r²SCAN predicts that the tantalum selenide Ta3Se4 (P63/m) has an average Bader charge of Ta of 1.27 e and an average Bader charge of Se of -0.96 e.
r²SCAN gives Ca5PtAu4 (P4/mmm) an average Bader charge of Ca of 1.38 e, an average Bader charge of Pt of -1.53 e and an average Bader charge of Au of -1.35 e.
r²SCAN gives the Nb-Pd-Ga compound NbPdGa2 (P4/mmm) an average Bader charge of Nb of 0.60 e, an average Bader charge of Pd of -0.59 e and an average Bader charge of Ga of -0.01 e.
r²SCAN gives ordered Rb0.5Na0.5N2 (I41/amd) an average Bader charge of Rb of 0.82 e, an average Bader charge of Na of 0.90 e and an average Bader charge of N of -0.43 e.
r²SCAN+U+rVV10 gives the sodium thallium manganese chloride NaTlMnCl5 (C2/c) an average Bader charge of Na of 0.88 e, an average Bader charge of Tl of 0.78 e, an average Bader charge of Mn of 1.55 e and an average Bader charge of Cl of -0.64 e.
r²SCAN gives La2ScMgO (P4/mmm) an average Bader charge of La of 0.76 e, an average Bader charge of Sc of 0.20 e, an average Bader charge of Mg of -0.22 e and an average Bader charge of O of -1.50 e.
r²SCAN gives KAmHfZrO6 (Cm) an average Bader charge of K of 0.83 e, an average Bader charge of Am of 2.06 e, an average Bader charge of Hf of 2.69 e, an average Bader charge of Zr of 2.64 e and an average Bader charge of O of -1.37 e.
r²SCAN gives Gd3InN (Pm-3m) an average Bader charge of Gd of 1.34 e, an average Bader charge of In of -2.11 e and an average Bader charge of N of -1.92 e.
r²SCAN predicts that TiAl3-type Pd3In has an average Bader charge of Pd of -0.27 e and an average Bader charge of In of 0.82 e.
r²SCAN+rVV10 gives ZrSiTe4 (Cmc21) an average Bader charge of Zr of 1.67 e, an average Bader charge of Si of 0.38 e and an average Bader charge of Te of -0.51 e.
r²SCAN+U+rVV10 predicts that Fe(BF4)2 (ferrous tetrafluoroborate) (C2/m) has an average Bader charge of Fe of 1.65 e, an average Bader charge of B of 2.52 e and an average Bader charge of F of -0.84 e.
r²SCAN+rVV10 gives the cesium vanadium selenide Cs2VSe3 (Cmcm) an average Bader charge of Cs of 0.79 e, an average Bader charge of V of 1.44 e and an average Bader charge of Se of -1.01 e.